Calculated properties

When Nb migration by the vacancy mechanism in NiAl [Pm-3m] (on Ni's site, paired with a vacancy of Ni) is calculated with r2SCAN meta-GGA (remark: not checked against measurements; an upper bound; activation energies built on it missed their lab check), the activation energy for migration in three dimensions is 2.83 eV and the highest transition-state energy among the impurity hops, referenced to the ground-state impurity–vacancy complex is 1.53 eV.
We ran rev-vdW-DF2 on the N2H4* → 2 NH2* step on the Ir(111) surface at an EtCp precoverage of 1.9 per nm² (1.61 nm² of surface per periodic cell) (remark: this method missed its lab check on clean surfaces' barriers) and found that its forward activation barrier from the adsorbed reactant is 0.38 eV and its Ea of the reverse step, with the products adsorbed apart as the reference is 1.35 eV.
When the metal with the most spin at an O vacancy holding one H (charge 0; with one electron trapped on metals) in non-crystalline In–Ga–Zn oxide with [In]:[Ga]:[Zn] = 3:1:1 is calculated with HSE06 on r2SCAN geometries (remark: not checked against measurements; a learned potential made the glass; this method's Ga and In couplings were 30 to 70% too small in two measured radicals; the isotropic part lacks core polarization; such forms are almost never the stable ones; most sites may ionize in a larger cell; some sites aren't minima in HSE06; some sites have a separate and much higher structure than the next lower charge's), the mean isotropic ⁶⁹Ga hyperfine coupling constant over 4 sites where that is Ga is 2773 MHz, the isotropic ⁶⁹Ga hyperfine coupling, lowest of 4 sites where that is Ga is 1151 MHz, the highest isotropic ⁶⁹Ga hyperfine coupling constant among 4 sites where that is Ga is 3766 MHz and the 1σ spread of ⁶⁹Ga A_iso over 4 sites where that metal is Ga is 1217 MHz.
We ran RPBE on interstitial N at the Σ3 (111)[1-10] symmetric tilt grain boundary in IrAl with the CsCl structure (one impurity atom per 0.62 nm²) (remark: not checked against measurements) and found that its most negative segregation energy from an interstitial site in bulk IrAl (negative if segregation is favoured) is -1.99 eV.
When a C atom (in C4H11O3Si; bonded to 2 H, O and C; one of 2 alike) of the adsorbed product of the step O-Si(OEt)3* + H2O → O-Si(OH)(OEt)2* + EtOH (earlier: Si(OEt)4 binds at O-H and loses OEt as EtOH) on amorphous InGaZnO4 with a surface OH density of 6.9 nm⁻² (surface concentration Γ = 0.86 nm⁻²) is calculated with r2SCAN ΔSCF on r2SCAN+rVV10 geometries (remark: not checked against measurements; one small patch, and a learned potential made the glass; the surface is metastable, as it has a lower form; the product may have lower forms), the ΔBE C 1s vs. C bonded to 2 H, O and C in Si(OEt)4(g) is -1.10 eV, the initial-state part of the C 1s shift (relative to C bonded to 2 H, O and C in gaseous Si(OEt)4) is -0.25 eV and the final-state (screening) part of the C 1s shift (relative to C bonded to 2 H, O and C in gaseous Si(OEt)4) is -0.85 eV.
We ran PBEsol on HSE06 geometries on the Zn–F complex (ZnSn–FO) in tetragonal rutile SnO2 (charge 0, spin 1/2, about Cs symmetry, nucleus: O with 2 Sn at 2.14 to 2.16 Å and 1 Zn at 2.30 Å, with the most spin) and found that its isotropic part of the ¹⁷O hyperfine tensor is -20.0 MHz, its uniaxial hyperfine constant b of the oxygen-17 nucleus (A∥ = a + 2b) is -76.9 MHz, its ¹⁷O quadrupole coupling constant is -5.03 MHz and its ∫(ρ↑ − ρ↓) dV over the atom's Voronoi cell is 0.541 electrons.
When Pd diffusing by the vacancy mechanism in RhSi [Pnma, no. 62] (substitutional on the Si site, paired with a Si vacancy, b < a < c setting) is calculated with RPBE on r2SCAN geometries (remark: the same calculation in r2SCAN missed its lab check), the activation energy for diffusion with a frozen-in vacancy concentration is 0.19 eV.
When the elementary step SiH4(ads) + Cl(ads) → SiH3(ads) + HCl(ads) on tetragonal MoSi2(112) (Si termination) precovered with 8.1 Cl nm⁻² (1.24 nm² of surface per periodic cell) is calculated with rev-vdW-DF2 (remark: the layer has a lower arrangement that the search missed; the barrier may be too high, as the path starts above the reactants' lowest state; the surface itself rearranges; the layer rearranges into a higher form than its reference, and a lower one may exist; may include a further rebuilding of the surface), the breaking Si-H bond distance at the TS is 1.82 angstrom, the r(H···Cl) of the newly forming bond in the transition structure is 1.63 angstrom, the ν_imag of the transition state (magnitude, slab frozen) is 801 cm⁻¹, the q_Bader(ads) at the TS is -0.19 e and the zero-point energy contribution to the forward activation barrier is -0.09 eV.
We ran RPBE+D4 on Mg diffusion in bulk Cu (remark: the same calculation in r2SCAN missed its lab check) and found that its Em of the Mg–vacancy complex on Cu sites is 0.81 eV.
We ran detailed balance with unit sticking on r2SCAN+rVV10//rev-vdW-DF2 on SiCl3OC(CH3)(CHC(CH3)(O)) adsorbed on Ni/Si-terminated NiSi(010) (axes b < a < c) (remark: the same calculation in rev-vdW-DF2 missed its lab check on binding energies; a lower, chelated state may have been missed) and found that its lg(k_des/s⁻¹) at T = 200 °C is -10.1, its lg(k_des/s⁻¹) at T = 300 °C is -4.9 and its lg(k_des/s⁻¹) at T = 400 °C is -1.2.
When the Mn impurity on the (111) surface of Rh [Fm-3m, no. 225] (substitutional Mn in the topmost Rh layer at the base of a close-packed step (type B, triangular microfacet), Mn–Mn spacing 8.0 Å along the step, unreconstructed vicinal (332) with 12.3 Å terraces) is calculated with DFT (PBEsol), the vertical position with respect to the bulk-terminated step edge (positive upward) is -2.14 angstrom, the lateral position relative to the bulk-terminated step edge (lower-terrace side positive) is 0.80 angstrom and the minimum Mn-Rh distance is 2.56 angstrom.
We ran B3LYP-D4/C-PCM on the first transition state in the aqueous cleavage of the Zr-N bond of ZrF3-NHZr(OH)3 (a cluster model of the oxidised surface of a nitride of Zr) by HF (3 further explicit waters, etchant at 1 mol/L, a path on which the metal first binds the new group; at this point: Zr-F forms) and found that its magnitude of the unstable-mode frequency is 108 cm⁻¹ and its attack angle relative to the bond to the leaving group is 89 deg.